monoclinic CuSn2O3 in P2_1/c by r2SCAN+rVV10 => average volume per atom 13.6 Å³/atom
triclinic RuIr2O7 in P-1 by r2SCAN+rVV10 => average volume per atom 10.5 Å³/atom
cubic Zn3Si7P6 in I-43m by LAK => average volume per atom 19.8 Å³/atom
triclinic Li2V3O5 in P-1 by r2SCAN+U => average volume per atom 9.0 Å³/atom
AcInSeS in I-4m2 by optB86b-vdW => average volume per atom 31.0 Å³/atom
monoclinic KGe3N3 in P2_1/c by r2SCAN meta-GGA => average volume per atom 15.7 Å³/atom
Mn5S8 in P-4 by r2SCAN+rVV10 => average volume per atom 18.7 Å³/atom
tetragonal SrY2NiO5 in P4/mbm by r2SCAN+U => average volume per atom 12.7 Å³/atom